Relaxed structures from a DFT study of a regular O atom near the interface of Al2O3 on cation-terminated In0.5Ga0.5As(001)

They can include metastable forms and reference structures, such as a clean host or a free molecule. Learned potentials proposed many of the starting structures, and made any amorphous part.

A reaction's end (Al58As48Ga28H3In28O98, charge +1), relaxed in HSE06:
263
Lattice="11.849 0 0 0 11.7451 0 0.4268 0.5867 31.418" pbc="T T T"
In 6.516 5.644 0.032
In 0.517 0.087 0.097
Ga 9.086 3.125 0.08
O 7.89 10.586 0.137
Ga 2.681 3.308 0.246
In 11.422 6.612 0.289
In 6.155 0.049 0.468
Ga 2.943 9.154 0.856
Ga 8.983 9.269 0.859
As 4.405 4.74 1.526
As 7.658 1.809 1.662
As 10.267 4.701 1.655
As 1.703 1.675 1.841
As 1.555 7.471 1.834
As 7.541 7.466 1.761
As 10.57 10.774 1.889
As 4.449 10.624 2.015
In 0.066 3.228 3.122
In 5.95 3.275 3.082
Ga 9.045 0.376 3.225
Ga 3.122 6.09 3.192
Ga 8.907 6.075 3.245
In 6.023 8.969 3.298
In 0.109 9.122 3.326
Ga 3.036 0.353 3.401
As 1.702 4.647 4.636
As 7.656 10.555 4.628
As 4.489 1.814 4.721
As 10.335 1.852 4.717
As 7.538 4.641 4.698
As 4.357 7.602 4.738
As 10.321 7.583 4.676
As 1.704 10.562 4.799
In 6.064 0.268 6.13
In 0.12 6.146 6.114
Ga 8.984 9.092 6.129
In 11.914 0.331 6.163
Ga 3.062 3.236 6.156
Ga 8.947 3.247 6.185
In 6.003 6.155 6.171
Ga 3.052 9.098 6.23
As 1.687 1.781 7.63
As 7.608 1.753 7.645
As 4.409 4.697 7.641
As 10.35 4.714 7.618
As 1.665 7.622 7.645
As 7.604 7.653 7.618
As 4.444 10.588 7.636
As 10.331 10.572 7.611
Ga 3.055 0.309 9.082
Ga 8.983 0.29 9.091
In 6.014 3.238 9.098
In 11.934 3.244 9.095
Ga 3.049 6.165 9.086
Ga 8.992 6.193 9.069
In 6.019 9.118 9.102
In 11.912 9.108 9.084
As 7.62 4.737 10.545
As 1.652 10.594 10.539
As 4.415 1.779 10.567
As 10.35 1.76 10.566
As 1.665 4.739 10.562
As 4.425 7.622 10.55
As 10.35 7.631 10.583
As 7.616 10.58 10.573
Ga 3.005 9.083 11.943
In 6.056 0.352 12.02
Ga 3.037 3.271 11.988
Ga 8.999 3.276 11.991
In 6.052 6.207 12.042
Ga 8.964 9.092 12.021
In 11.933 0.302 12.058
In 11.959 6.195 12.08
As 4.395 10.55 13.336
As 1.653 1.862 13.478
As 7.63 1.868 13.485
As 4.414 4.737 13.464
As 10.367 4.697 13.528
As 10.309 10.546 13.498
As 7.645 7.644 13.569
As 1.692 7.695 13.555
Ga 3.064 0.298 14.724
Ga 8.973 0.344 14.892
In 5.95 9.167 14.869
In 6.001 3.319 14.953
Ga 9.035 6.135 15.032
Ga 3.076 6.175 14.954
In 11.826 9.057 15.026
In 11.937 3.279 15.073
As 4.467 1.631 16.241
As 1.616 10.744 16.219
As 7.39 10.814 16.293
As 4.55 7.604 16.448
As 10.366 1.663 16.473
As 7.67 4.625 16.518
As 1.747 4.778 16.495
As 10.395 7.513 16.633
Ga 2.878 9.069 17.405
Ga 8.766 9.195 17.426
Ga 3.047 2.991 17.626
In 6.522 6.511 17.872
In 0.403 0.564 17.965
Ga 8.918 2.933 17.997
In 6.105 0.698 18.09
O 1.496 8.049 18.177
In 0.449 6.227 18.306
O 7.575 8.181 18.532
O 1.643 2.144 18.58
O 7.861 1.616 18.904
O 4.355 3.287 18.953
H 9.687 3.814 19.023
O 8.91 10.306 18.969
H 5.568 9.305 19.103
O 2.88 10.009 19.114
O 3.397 5.989 19.513
O 4.539 0.613 19.606
Al 1.394 9.022 19.618
O 0.729 4.622 19.751
Al 4.601 4.803 19.792
O 6.089 5.796 19.802
O 5.753 9.93 19.815
O 11.699 11.813 19.901
Al 7.777 9.199 19.99
O 11.556 9.382 19.965
Al 1.175 2.961 20.073
Al 10.265 10.693 20.085
Al 4.077 10.761 20.199
O 11.731 6.921 20.437
Al 4.422 2.214 20.586
Al 8.031 1.479 20.728
O 11.495 2.506 20.836
O 6.305 2.196 20.913
Al 3.097 6.766 20.998
O 2.265 8.279 20.955
O 9.589 0.452 21.08
O 2.629 2.891 21.087
O 9.34 9.372 21.142
Al 0.441 5.491 21.239
O 7.216 8.079 21.287
Al 11.007 8.292 21.328
O 4.772 3.994 21.382
Al 6.185 6.642 21.388
O 8.598 3.069 21.515
Al 11.462 0.841 21.621
O 3.202 10.582 21.806
Al 6.736 3.661 21.939
O 7.369 11.902 21.895
Al 10.32 3.268 21.966
O 2.108 5.622 21.975
O 4.541 6.875 21.994
O 4.336 1.128 22.153
O 10.958 4.901 22.257
O 1.27 0.892 22.398
Al 3.077 4.056 22.436
O 6.932 5.398 22.401
O 9.937 7.403 22.511
O 0.329 8.981 22.54
Al 2.156 9.202 22.478
Al 6.016 1.054 22.622
Al 8.48 8.453 22.555
Al 8.99 11.491 22.8
Al 2.89 12.067 22.835
O 10.875 11.332 22.901
O 11.027 2.264 23.25
O 6.548 2.649 23.368
Al 10.294 6.023 23.538
O 1.62 3.716 23.61
O 2.901 8.067 23.631
O 8.619 9.913 23.614
O 4.168 4.719 23.701
Al 1.065 2.029 23.8
Al 3.827 6.528 23.818
Al 11.819 10.185 23.805
O 7.639 7.653 23.915
O 8.88 1.119 23.957
O 1.805 10.295 24.044
Al 7.251 5.964 24.093
O 8.953 5.173 24.271
O 2.826 1.254 24.362
O 6.22 12.16 24.375
O 11.78 6.336 24.459
Al 7.371 1.735 24.607
Al 1.207 5.082 24.735
O 5.322 6.788 24.715
Al 10.325 1.681 24.945
Al 8.231 8.934 25.114
Al 2.43 8.952 25.091
O 12.106 1.417 25.234
O 2.653 5.921 25.245
O 11.051 9.558 25.245
Al 5.042 4.603 25.252
O 6.799 4.738 25.27
O 6.403 9.535 25.39
O 9.533 7.561 25.565
Al 8.553 4.13 25.738
Al 11.437 7.758 25.726
O 10.273 3.36 25.799
Al 3.713 1.438 25.899
Al 5.441 8.144 25.881
Al 6.114 11.207 25.879
O 7.888 2.493 26.043
O 4.634 2.998 25.978
O 1.276 8.305 26.215
O 3.765 8.73 26.194
O 9.775 0.495 26.3
O 1.064 4.283 26.315
O 4.608 11.792 26.543
O 8.63 9.701 26.692
Al 10.323 10.505 26.715
Al 0.761 1.037 26.848
O 4.541 5.343 26.896
Al 2.639 5.089 27.028
O 2.414 1.469 27.129
Al 11.451 3.66 27.113
Al 9.408 6.645 27.069
O 11.171 6.55 27.07
O 6.598 7.457 27.075
O 12.123 11.166 27.075
O 6.979 12.049 27.218
O 8.726 5.05 27.265
Al 8.484 1.289 27.402
Al 2.636 8.081 27.594
Al 4.865 3.657 27.749
O 11.571 2.055 27.878
O 1.946 6.444 27.981
Al 7.656 8.836 28.035
Al 5.613 6.33 28.124
O 3.117 3.796 28.213
O 10.854 9.444 28.214
O 4.193 7.552 28.399
O 6.081 9.696 28.425
Al 5.446 12.109 28.37
O 4.93 2.087 28.478
O 8.709 2.683 28.531
O 6.254 4.625 28.485
Al 12.14 6.198 28.469
O 8.887 7.471 28.467
Al 0.407 10.387 28.62
Al 7.99 4.238 28.737
O 11.783 4.485 28.699
O 2.002 9.512 28.68
Al 3.101 1.94 28.766
O 9.278 12.08 28.856
O 3.741 11.891 29.143
Al 10.664 1.343 29.265
Al 5.22 8.557 29.42
Al 10.013 8.475 29.464
O 8.468 9.518 29.502
O 6.205 7.111 29.744
O 11.467 7.187 29.691
O 11.817 11.73 29.738
Al 3.059 10.462 29.761
Al 8.104 11.169 29.797
O 6.541 12.018 29.843
O 1.733 2.109 29.921
Al 0.658 3.519 30.036
O 8.314 4.761 30.449
O 10.902 2.661 30.559
O 4.208 9.367 30.579
H 4.147 3.242 30.69
O 1.508 4.631 31.075
O 10.454 8.795 31.187
O 2.177 10.766 31.245
